Formula; Case; Theory; Remark; Result
tungsten substituted on a Ti site at the CSL interface between C54-type TiSi2(001) and Ta-terminated WC-type TaN(0001); substituting on the most open Ti site, one solute atom per 1.38 nm², matched at 7:19 surface cells, rotated by 4.2°, TaN strained by -1.2% and -1.8%, with a the shortest axis and c the longest; r²SCAN; "not checked against measurements; an idealized interface, with no sites tried inside the TaN; the host has moments that may be an artifact"; energy change on moving the solute from a substitutional site in bulk TiSi2 to the segregation site 0.10 eV
Si-site Sn at the (131) twin boundary in the C54 phase of TiSi2; one solute atom per 0.73 nm², substituted for Si lying 2.7 Å from the boundary plane, a and c taken as the shortest and longest axes; r²SCAN; not checked against measurements; energy change on moving the solute from a substitutional site in bulk TiSi2 to the segregation site 0.05 eV
Mo in place of Ti at the coincidence-lattice heterointerface of C54 TiSi2(001) and Si-terminated 3C-SiC(111); substituting on the most compressed Ti site, one solute atom per 0.59 nm², matched at 3:7 surface cells, rotated by 10.7°, SiC strained by 1.6% and 1%, with a the shortest axis and c the longest; r²SCAN; "not checked against measurements; an idealized interface, with no sites tried inside the SiC"; energy change on moving the solute from a substitutional site in bulk TiSi2 to the segregation site 0.28 eV
substitutional Co on a Ti site at the C54 TiSi2(001)/bilayer graphene coincidence interface; substituting on the most open Ti site, one solute atom per 0.59 nm², matched at 1:4 surface cells, rotated by 0.1°, graphene strained by -2.8% and -3.4%, with a the shortest axis and c the longest; r2SCAN+rVV10; "not checked against measurements; an idealized interface, with no sites tried inside the graphene"; energy change on moving the solute from a substitutional site in bulk TiSi2 to the segregation site -1.19 eV
substitutional P_Ti at the coincidence-site interface of C54-structure TiSi2(001) with bcc-Ta(110); solute coverage of one atom per 1.18 nm², 6 surface cells matched to 15, twisted by 10.7°, Ta under 1.6% and 0.2% strain, shortest axis taken as a and longest as c; r²SCAN; "not checked against measurements; an idealized interface, with no sites tried inside the Ta; the solute relaxes over 1 Å off that site"; min E_seg vs. substitutional solute in bulk TiSi2 (E_seg < 0: segregation favored) -3.53 eV
Ru substituting for Ti at the coincidence interface of C54 TiSi2(001) with Ru(0001); solute coverage of one atom per 0.79 nm², 1 surface cells matched to 3, twisted by 29.9°, Ru under 2% and 1.4% strain, shortest axis taken as a and longest as c; RPBE; "not checked against measurements; an idealized interface, with no sites tried inside the Ru"; min E_seg vs. substitutional solute in bulk TiSi2 (E_seg < 0: segregation favored) -0.35 eV